DFT results

the reaction CCCC* → CCC* + C* on Mo(110)
functional: r2SCAN+rVV10//rev-vdW-DF2
remark: the same calculation in rev-vdW-DF2 missed its lab check
forward barrier Ea,fwd, referenced to the adsorbed reactant: 1.48 eV

reaction (Cp)* → CHCHCHCHCH* on Rh(111) precovered with 9.9 O per nm², surface cell area 1.01 nm²
functional: RPBE//rev-vdW-DF2
remark: the layer rearranges into a higher form than its reference, and a lower one may exist; the search may have missed a lower arrangement of the layer
forward barrier Ea,fwd, referenced to the adsorbed reactant: 1.67 eV
reverse activation barrier from the adsorbed product: 0.07 eV
transition-state destabilisation relative to the clean surface, both energies referenced to the gas (positive = less stable): 2.19 eV

the reaction CH3CHC(C)O* → CH2CHC(C)O* + H* on Ru(10-15)
functional: RPBE//rev-vdW-DF2
forward barrier Ea,fwd, referenced to the adsorbed reactant: 0.64 eV